DFT results

MnLaF₆ [P2₁/m] was studied in r2SCAN+U, where its lead of parallel spins over the best other order equals -3 meV per magnetic atom.

Within r2SCAN, antiperovskite Co₃MgC [Pm3̄m] is found to have a lead of parallel spins over the best other order of -34 meV per magnetic atom.

Within r2SCAN+U, Na2Ni2(SO4)3 [C2/c] is found to have a lead of parallel spins over the best other order of -5.1 meV per magnetic atom.

Gd4MgMnCr2O12 [P-1] was studied in r2SCAN+U (remark: the magnetic order is undecided), where its lead of parallel spins over the best other order equals -10 meV per magnetic atom.